Simulation summary

| Formula | System | Theory | Remark | Result |
|---|---|---|---|---|
| amorphous InGaZnO4 (cooled at 270 K/ps) | Ga atom (bonded to 4 O; 3.13 Å from the defect) at interstitial H (charge +1; as a hydroxyl; nearest metals Ga at 2.4 Å, In at 2.6 Å, In at 2.8 Å, Zn at 2.9 Å and Ga at 3.1 Å) | r²SCAN | not checked against measurements; a learned potential made the glass; without the cell's charged background, about 0.2 eV higher per unit of positive charge; with the core hole its sign may differ | initial-state Ga 1s binding-energy shift (relative to its element's mean in the defect-free film) -0.28 eV; initial-state Ga 1s binding-energy shift (relative to the same atom without the defect) 0.04 eV |
| amorphous In-Ga-Zn-O (In:Ga:Zn = 2:1:1) | Ga atom (neighbours O at 1.81, 1.82 and 1.91 Å; H at 1.57 Å; nearest metal Ga at 2.85 Å; 1.57 Å from the defect) at an O vacancy holding two H (charge 0; as two H on metals; the missing O was bonded to 1 In, 1 Ga and 2 Zn; nearest metals In at 1.9 Å, Ga at 2.0 Å, Zn at 2.1 Å, Zn at 2.2 Å and Zn at 3.6 Å) | r²SCAN | not checked against measurements; a learned potential made the glass; with the core hole its sign may differ | initial-state Ga 1s binding-energy shift (relative to its element's mean in the defect-free film) 0.16 eV; initial-state Ga 1s binding-energy shift (relative to the same atom without the defect) 0.24 eV |
| amorphous In-Ga-Zn-O (In:Ga:Zn = 1:4:1) | Ga atom (bonded to 5 O; 3.67 Å from the defect) at an O vacancy holding two H (charge 0; as two H on metals; the missing O was bonded to 1 In and 2 Ga; nearest metals Ga at 2.1 Å, Ga at 2.4 Å, In at 2.5 Å, Ga at 2.9 Å and Ga at 3.3 Å) | r²SCAN | not checked against measurements; a learned potential made the glass; with the core hole its sign may differ | initial-state Ga 1s binding-energy shift (relative to its element's mean in the defect-free film) -0.34 eV; initial-state Ga 1s binding-energy shift (relative to the same atom without the defect) 0.04 eV |
| amorphous In-Ga-Zn-O (In:Ga:Zn = 1:3:2) | Ga atom (bonded to 4 O; 3.71 Å from the defect) at an O vacancy holding two H (charge +2; as one H on metal and a hydroxyl; the missing O was bonded to 1 Ga and 3 Zn; nearest metals Ga at 1.7 Å, Zn at 2.1 Å, Zn at 2.2 Å, Zn at 2.7 Å and Ga at 3.0 Å) | r²SCAN | not checked against measurements; a learned potential made the glass; includes a lasting rearrangement of the glass; without the cell's charged background, about 0.2 eV higher per unit of positive charge; with the core hole its sign may differ | initial-state Ga 1s binding-energy shift (relative to its element's mean in the defect-free film) -0.26 eV; initial-state Ga 1s binding-energy shift (relative to the same atom without the defect) 0.19 eV |
| amorphous In-Ga-Zn-O (In:Ga:Zn = 1:2:1) | Ga atom (bonded to 4 O; 2.49 Å from the defect) at interstitial H (charge +1; as a hydroxyl; nearest metals Zn at 2.3 Å, Ga at 2.5 Å, In at 2.7 Å, Zn at 2.8 Å and Ga at 3.0 Å) | r²SCAN | not checked against measurements; a learned potential made the glass; includes a lasting rearrangement of the glass; without the cell's charged background, about 0.2 eV higher per unit of positive charge; with the core hole its sign may differ | initial-state Ga 1s binding-energy shift (relative to its element's mean in the defect-free film) -0.01 eV; initial-state Ga 1s binding-energy shift (relative to the same atom without the defect) -0.01 eV |
| amorphous In-Ga-Zn oxide (In:Ga:Zn = 1:1:4) | Ga atom (bonded to 4 O; 3.46 Å from the defect) at interstitial H (charge -1; as H on metal; nearest metals Ga at 1.6 Å, In at 2.2 Å, Zn at 2.5 Å, In at 3.4 Å and Ga at 3.5 Å) | r²SCAN | not checked against measurements; a learned potential made the glass; usually not the lowest form at this charge; includes a lasting rearrangement of the glass; without the cell's charged background, about 0.2 eV higher per unit of positive charge; with the core hole its sign may differ | initial-state Ga 1s binding-energy shift (relative to its element's mean in the defect-free film) -0.06 eV; initial-state Ga 1s binding-energy shift (relative to the same atom without the defect) 0.03 eV |
| amorphous In-Ga-Zn-O (In:Ga:Zn = 3:2:1) | Ga atom (bonded to 4 O; 3.37 Å from the defect) at an O vacancy (charge +2; the missing O was bonded to 2 In and 1 Zn; nearest metals In at 2.3 Å, In at 2.6 Å, Zn at 2.8 Å, Ga at 2.9 Å and Ga at 3.4 Å) | r²SCAN | not checked against measurements; a learned potential made the glass; without the cell's charged background, about 0.2 eV higher per unit of positive charge; with the core hole its sign may differ | initial-state Ga 1s binding-energy shift (relative to its element's mean in the defect-free film) -0.29 eV; initial-state Ga 1s binding-energy shift (relative to the same atom without the defect) 0.36 eV |
| amorphous indium gallium oxide with an atomic In:Ga ratio of 1:1 | Ga atom (bonded to 6 O; to 5 O without the defect; 2.96 Å from the defect) at interstitial H (charge +1; as a hydroxyl; nearest metals In at 2.6 Å, Ga at 2.8 Å, In at 2.8 Å, Ga at 3.0 Å and Ga at 3.0 Å) | r²SCAN | not checked against measurements; a learned potential made the glass; without the cell's charged background, about 0.2 eV higher per unit of positive charge; with the core hole its sign may differ | initial-state Ga 1s binding-energy shift (relative to its element's mean in the defect-free film) 0.60 eV; initial-state Ga 1s binding-energy shift (relative to the same atom without the defect) 0.15 eV |
| amorphous Ga-Zn oxide (Ga:Zn = 2:1) | Ga atom (bonded to 4 O; 3.25 Å from the defect) at interstitial H (charge -1; as a hydroxyl; nearest metals Ga at 2.5 Å, Ga at 2.5 Å, Zn at 2.9 Å, Ga at 3.0 Å and Ga at 3.2 Å) | r²SCAN | not checked against measurements; a learned potential made the glass; metals trap two of the electrons, and in HSE06 such forms are almost never as stable as charge +1; includes a lasting rearrangement of the glass; without the cell's charged background, about 0.2 eV higher per unit of positive charge; with the core hole its sign may differ | initial-state Ga 1s binding-energy shift (relative to its element's mean in the defect-free film) -0.36 eV; initial-state Ga 1s binding-energy shift (relative to the same atom without the defect) -0.02 eV |
| amorphous indium gallium oxide with an atomic In:Ga ratio of 1:5 | Ga atom (bonded to 5 O; 2.55 Å from the defect) at interstitial H (charge +1; as a hydroxyl; nearest metals Ga at 2.3 Å, Ga at 2.6 Å, Ga at 2.6 Å, Ga at 2.7 Å and Ga at 2.9 Å) | r²SCAN | not checked against measurements; a learned potential made the glass; without the cell's charged background, about 0.2 eV higher per unit of positive charge; with the core hole its sign may differ | initial-state Ga 1s binding-energy shift (relative to its element's mean in the defect-free film) -0.01 eV; initial-state Ga 1s binding-energy shift (relative to the same atom without the defect) 0.13 eV |
| amorphous gallium zinc oxide with an atomic Ga:Zn ratio of 1:1 | Ga atom (bonded to 4 O; 3.70 Å from the defect) at interstitial H (charge -1; as a hydroxyl; nearest metals Ga at 2.3 Å, Zn at 2.5 Å, Zn at 2.8 Å, Zn at 2.9 Å and Zn at 3.0 Å) | r²SCAN | not checked against measurements; a learned potential made the glass; metals trap two of the electrons, and in HSE06 such forms are almost never as stable as charge +1; includes a lasting rearrangement of the glass; without the cell's charged background, about 0.2 eV higher per unit of positive charge; with the core hole its sign may differ | initial-state Ga 1s binding-energy shift (relative to its element's mean in the defect-free film) 0.21 eV; initial-state Ga 1s binding-energy shift (relative to the same atom without the defect) 0.20 eV |
| amorphous In-Ga-Zn-O (In:Ga:Zn = 3:1:2) | Ga atom (bonded to 4 O; to 5 O without the defect; 2.15 Å from the defect) at an O vacancy (charge +2; the missing O was bonded to 1 In, 2 Ga and 1 Zn; nearest metals Zn at 2.0 Å, In at 2.1 Å, Ga at 2.2 Å, Ga at 2.3 Å and In at 3.7 Å) | r²SCAN | not checked against measurements; a learned potential made the glass; includes a lasting rearrangement of the glass; without the cell's charged background, about 0.2 eV higher per unit of positive charge; with the core hole its sign may differ | initial-state Ga 1s binding-energy shift (relative to its element's mean in the defect-free film) 0.15 eV; initial-state Ga 1s binding-energy shift (relative to the same atom without the defect) 0.34 eV |
| amorphous Ga2O3 | Ga atom (bonded to 5 O; 3.35 Å from the defect) at an O vacancy holding one H (charge +1; as H on metal; the missing O was bonded to 3 Ga; nearest metals Ga at 1.7 Å, Ga at 2.0 Å, Ga at 2.0 Å, Ga at 2.9 Å and Ga at 3.1 Å) | r²SCAN | not checked against measurements; a learned potential made the glass; without the cell's charged background, about 0.2 eV higher per unit of positive charge; with the core hole its sign may differ | initial-state Ga 1s binding-energy shift (relative to its element's mean in the defect-free film) -0.17 eV; initial-state Ga 1s binding-energy shift (relative to the same atom without the defect) 0.01 eV |
| amorphous indium gallium oxide with an atomic In:Ga ratio of 1:2 | Ga atom (bonded to 4 O; 2.63 Å from the defect) at an O vacancy holding two H (charge 0; as two H on metals; the missing O was bonded to 1 In and 2 Ga; nearest metals Ga at 1.9 Å, In at 2.4 Å, In at 3.1 Å, Ga at 3.3 Å and Ga at 3.4 Å) | r²SCAN | not checked against measurements; a learned potential made the glass; includes a lasting rearrangement of the glass; with the core hole its sign may differ | initial-state Ga 1s binding-energy shift (relative to its element's mean in the defect-free film) 0.15 eV; initial-state Ga 1s binding-energy shift (relative to the same atom without the defect) -0.12 eV |
| amorphous In-Ga-Zn-O (In:Ga:Zn = 2:3:1) | Ga atom (neighbours O at 1.87, 1.90, 1.91, 1.98 and 2.05 Å; nearest metal Zn at 2.66 Å), non-defective cell, melt-quench realization 2 | r²SCAN | not checked against measurements; a learned potential made the glass | initial-state Ga 1s binding-energy shift (relative to its element's mean in the defect-free film) 0.26 eV |